ωB97M-V/C-PCM//B3LYP-D4 gives wet etching of the Si-O bond of SiF<sub>3</sub>-OAl(OH)<sub>3</sub>⁻ by HF<sub>2</sub>⁻ (cluster model of a silicate of Al) (3 further explicit waters, etchant at 1 mol/L, associative path) (remark: this method missed its lab check; continuum solvation is poor at so high a charge; includes the metal's uptake of water; the metal may hold too few waters; forms with a further bridge, which can be much lower, were left out) a free energy of the pre-reaction complex with respect to the isolated reactants at 25 °C of 26.3 kJ/mol, a Gibbs energy of activation Δ‡G for TS1 measured from the isolated reactants (formation of the Si-F bond, 25 °C) of 36.5 kJ/mol, a free-energy difference at 25 °C (first intermediate, an adduct, minus separated reactants) of -4.3 kJ/mol, a Gibbs free energy ΔG at 25 °C of the second transition state, in which the Si–O bond forms and hydrogen is transferred, referenced to infinitely separated reactants of 22.9 kJ/mol, a Gibbs energy ΔG of the 2nd intermediate (addition complex) relative to the infinitely separated reactants at 25 °C of -4.6 kJ/mol and a free energy of the third activated complex (H transfer) relative to the sum of the individual reactant free energies at 25 °C of 6.3 kJ/mol.
rev-vdW-DF2 gives the reaction AlH3(N(CH3)3)* → AlH2(N(CH3)3)* + H* on Ir(111) precovered with 1.9 hfac per nm² (1.61 nm² cell, hfac: hexafluoroacetylacetonate) (remark: this method missed its lab check on clean surfaces' barriers; the clean surface's value is doubtful; the clean surface's cell may differ in width) a ΔE<sub>a</sub>,app (covered − clean), with gas-phase reference states of -0.36 eV.
PBE0-D3(BJ) on r2SCAN+rVV10 geometries predicts that the reaction Y-O + NH3 → Y-NH2 + H-O of one molecule with one Y-O bond in amorphous-phase Y<sub>2</sub>Si<sub>2</sub>O<sub>7</sub> (at one 2.26 Å bond picked for a low transition state and for a low product, with the attacked Y bonded to 8 O, and the leaving O to 1 Si and 2 Y at angles of 98° and 141° to the bond) (remark: not checked against measurements; a learned potential made the glass; other bonds change too; the search is unsure in glasses with a metal) has a reactant complex energy with respect to the isolated molecule and the empty glass of -0.80 eV.
PBEsol on r2SCAN+rVV10 geometries predicts that rutile TiO2 with 1 Zn for Ti and 2 Ta for Ti in 16 formula units (lowest arrangement found, stress-free, space group Cm, the ideal rutile cell's axes a ≤ b) (remark: not checked against measurements; the rutile cell can't hold a distortion that may lower it) has a mean Born effective charge Z*<sub>aa</sub> of Zn of 2.66 e, a mean Born charge of zinc in the b direction of 2.66 e, a mean Zn Born charge Z* parallel to the c axis of 2.80 e, a mean Born effective charge Z*<sub>aa</sub> of O of -3.02 e, a mean Born charge of oxygen in the b direction of -3.02 e and a mean O Born charge Z* parallel to the c axis of -3.62 e.
DFT-r2SCAN gives an O atom (bonded to 1 Ga and 2 Zn; 3.67 Å from the defect) at an O vacancy (charge +2; the missing O was bonded to 2 In and 2 Zn; nearest metals Zn at 2.1 Å, In at 2.3 Å, In at 2.3 Å, Zn at 2.4 Å and Zn at 3.5 Å) in amorphous In-Ga-Zn oxide (In:Ga:Zn = 2:1:3) (remark: such values missed their lab check; a learned potential made the glass) a nuclear quadrupole coupling constant C_Q of ¹⁷O of 3.18 MHz and a quadrupolar asymmetry of 0.66.
rev-vdW-DF2 predicts that NbCl<sub>5</sub> on the Si-terminated (10-12) surface of NbSi<sub>2</sub> precovered with 5.2 I/nm² (1.53 nm² cell) has a sum of net atomic Bader charges over the adsorbate of -0.46 e, a ΔΦ (after minus before adsorption) of 0.37 eV and a highest harmonic wavenumber of the adsorbate of 411 cm⁻¹.
DD-PBE0 on HSE06 geometries gives the Sn<sub>Hf</sub>-Al<sub>Hf</sub> associate in monoclinic HfO<sub>2</sub> [P2<sub>1</sub>/c] (charge 0, spin 1/2, about C1 symmetry, nucleus: Hf with 7 O at 2.03 to 2.28 Å, 2.28 Å from the atom with the most spin) (remark: a lower, rearranged state exists; the isotropic part lacks core polarization) an A<sub>iso</sub>(¹⁷⁷Hf) of -15.3 MHz and a ¹⁷⁷Hf dipolar HFC A<sub>dip</sub> (A∥ = A<sub>iso</sub> + 2A_dip) of -0.78 MHz.
ωB97X-D3(BJ) predicts that the transition state of the gas-phase protolysis Cu(iPr-amd) + HN(CH3)2 → Cu(N(CH3)2) + HiPr-amd (singlet path; HiPr-amd: N,N'-diisopropylacetamidine, iPr-amd: N,N'-diisopropylacetamidinate) has an absolute value of the imaginary frequency of 1254 cm⁻¹ and a Hirshfeld group charge Q of the atoms originating from the first reactant of 0.14 e.
DFT-r2SCAN gives an O atom (neighbours Ga at 1.91 Å (which has 4 O), Ga at 1.93 Å (5 O), Ga at 2.24 Å (5 O), Ga at 2.27 Å (5 O); 1.55 Å from the defect) at an O vacancy (charge +2; the missing O was bonded to 3 Ga; nearest metals Ga at 1.7 Å, Ga at 2.0 Å, Ga at 2.8 Å, Ga at 3.3 Å and Ga at 3.3 Å) in amorphous Ga2O3 (remark: not checked against measurements; a learned potential made the glass; includes a lasting rearrangement of the glass; without the cell's charged background, about 0.2 eV higher per unit of positive charge; with the core hole its sign may differ) an O 1s binding energy shift without final-state effects, relative to the O average in the defect-free film of 0.44 eV and an initial-state oxygen 1s core-electron binding energy minus that of the same atom without the defect of 0.63 eV.
PBE0-D3(BJ)//ωB97X-D3(BJ) predicts that the gas-phase dissociative electron attachment e⁻ + Nb(iPr)F4 → Nb(iPr)F3 + F⁻ (remark: not checked against measurements) has a thermodynamic threshold (T = 0 K) of 2.04 eV.
r2SCAN ΔSCF on r2SCAN+rVV10 geometries predicts that a Cl atom (in Cl3W; bonded to W, and to Rh of the surface) of the adsorbed product of the step WCl4* → WCl3* + Cl* (earlier: WCl5 dissociates at its bond to Cl) on bare (111)-oriented rhodium surface (coverage 1.01 per nm²) (remark: not checked against measurements; the product may have lower forms) has a ΔBE(Cl 2p3/2) vs. Cl bonded to H in HCl(g) (adsorbate-free surface work function Φ added) of -3.45 eV, a Cl 2p3/2 BE shift, initial-state part (adsorbate-free surface WF added, reference: Cl bonded to H in gas-phase HCl) of 0.90 eV and a Cl 2p3/2 BE shift due to final-state effects, referenced to Cl bound to H in HCl vapor (WF of the adsorbate-free surface added to the BE) of -4.35 eV.
transition-state theory on r2SCAN+rVV10 predicts that an individual Ga atom on an uncovered MgO(100) substrate (remark: this method missed its lab check on barriers) has a rate constant k<sub>hop</sub>(25 °C) per path, easiest direction of 1.5e+10 s⁻¹ and a rate constant k<sub>hop</sub>(100 °C) per path, easiest direction of 3.6e+10 s⁻¹.
r2SCAN on HSE06 geometries gives the Mg<sub>Al</sub>-F<sub>O</sub> associate in corundum (Al<sub>2</sub>O<sub>3</sub>) (charge -1, spin 1/2, about C1 symmetry, nucleus: O with 4 Al at 1.82 to 2.04 Å, 2.04 Å from the atom with the most spin) (remark: this charge is never the stable one) a quadrupolar coupling constant χ of oxygen-17 of 2.18 MHz and a spin-up minus spin-down electron count in the atom's Voronoi cell of 0.098 electrons.
rev-vdW-DF2 predicts that the reaction Co(iPr-amd)2* → Co(CH3CH(CH3)NC(CH3)NC(CH3)CH3)(iPr-amd)* + H* on Co/Si-terminated CoSi(100) precovered with 0.6 iPr-amd per nm² (1.56 nm² cell, iPr-amd: N,N'-diisopropylacetamidinate) (remark: this method missed its lab check on clean surfaces' barriers; DFT didn't follow the whole path) has a transition-state level on the energy profile, with the gas-phase reactant as zero of -1.40 eV and a ΔE<sub>a</sub>,app (covered − clean), with gas-phase reference states of 2.17 eV.
DFT-r2SCAN predicts that VSi<sub>2</sub> [P6<sub>2</sub>22] (C40 structure, in shear on (11-21) along [-12-1-3], other stresses relaxed) has a minimum eigenvalue of the acoustic tensor at 21% shear strain of 5.0 GPa.
HSE06 on r2SCAN geometries predicts that an O atom (bonded to 1 In and 3 Zn at 1.93 to 2.08 Å) in amorphous phase of In-Ga-Zn-O with 3:2:1 cation stoichiometry (defect-free, quenched sample 3) (remark: such values missed their lab check; a learned potential made the glass; the sign means little, as η is near 1) has a nuclear quadrupole coupling constant C_Q of ¹⁷O of -2.58 MHz.